* HfNbV₂O₈ (space group P2/m, #10): SCAN electronic DOS in a window of about ±0.4 eV centered on the Fermi energy 0.313 states/eV per atom, spin polarisation near the Fermi level 91.80 %, largest on-site spin moment 1.390 μB
* Ag3AsO4 (space group P-43n): DFT (r2SCAN) electronic DOS in a window of about ±0.4 eV centered on the Fermi energy 0.249 states/eV per atom
* orthorhombic dimolybdenum carbide, under biaxial strain of +2% in the (001) plane: DFT-PBEsol electronic DOS in a window of about ±0.4 eV centered on the Fermi energy 0.595 states/eV per atom, E_strain 16.67 meV/atom, average in-plane stress (tensile positive) 10.30 GPa
* ordered W₀.₇₅Mo₀.₂₅Si₂ (space group C2/m, #12), -0.75% uniaxial strain parallel to [010]: DFT-PBEsol electronic DOS in a window of about ±0.4 eV centered on the Fermi energy 0.126 states/eV per atom, E_strain 0.972 meV/atom, tension-positive uniaxial stress -2.994 GPa